Simulation summary

| Compound | Space group | Case | Functional | Remark | Result |
|---|---|---|---|---|---|
| Mn3Ga4(0001) slab | R-3m | 19.5 Å film | PBEsol | - | magnetic moment per atom 1.0 Bohr magnetons per atom |
| LaCu2Al3 | P6/mmm | - | PBEsol | - | density of electronic states g(E) within roughly 0.4 eV on either side of the Fermi level 0.327 states/eV per atom |
| ordered MoSe1.5Te0.5 | P2/m | atomically thin sheet, 1 layer | LDA | doubtful | valence band maximum below the vacuum level 5.7 eV |
| TaIrSi | Pnma | Ti incorporated on the Ta sublattice (TiTa), 1 in 8 | optPBE-vdW | - | density of electronic states g(E) within roughly 0.4 eV on either side of the Fermi level 0.378 states/eV per atom |